Calculated properties

Q: What does TM give for intermetallic Mo₂Al₃ (I4/mmm) (at 6 GPa)?
A: The calculated VBM–CBM gap is 0.00 eV.

Task: estimate the DFT-LDA result for Ga₂AlB₃N₆ (P-62m).
Answer: calculated VBM–CBM gap 2.06 eV

Q: What does HSE06 hybrid DFT give for PtPd3 (Cmmm)?
A: The calculated VBM–CBM gap is 0.00 eV.

Q: What does DFT-LDA give for C₈H₈N₄O₂ (P2₁/c) (at 1.5 GPa)?
A: The calculated VBM–CBM gap is 4.26 eV.

Task: estimate the DFT-LDA result for the platinum iodide PtI₃ (P321) (remark: doubtful: it relaxed to a cell whose proportions differ from the given one's by over 8%).
Answer: calculated VBM–CBM gap 0.00 eV

Q: What does HSE06 hybrid DFT give for In₇P₅As₂ (I-4m2) (+3% biaxial strain in the (100) plane)?
A: The calculated VBM–CBM gap is 0.59 eV.

Task: estimate the DFT (PBEsol) result for intermetallic La₂Ir₅PtCd (Cm) (at 5 GPa).
Answer: calculated VBM–CBM gap 0.00 eV

Q: What does HSE06 hybrid DFT give for CuInSnTeSe3 (P1) (+1.2% uniaxial strain along [010])?
A: The calculated VBM–CBM gap is 1.26 eV.

Q: What does HSE03 give for Hf3Pd2Pb3 (P-62m)?
A: The calculated VBM–CBM gap is 0.00 eV.

Q: What does HSE06 hybrid DFT give for PbCd₂SSe₂ (P3m1) (on the lattice of PbGe2SSe2)?
A: The calculated VBM–CBM gap is 0.76 eV.

Task: estimate the QSGW result for the yttrium selenide Y₂Se₃ (P-3m1) (+2.25% shear strain between [1-100] and [0001]).
Answer: calculated VBM–CBM gap 2.18 eV

Task: estimate the HSE03 result for the cesium cobalt chloride CsCoCl₃ (P6₃/mmc) (+2.25% biaxial strain in the (0001) plane).
Answer: calculated VBM–CBM gap 2.90 eV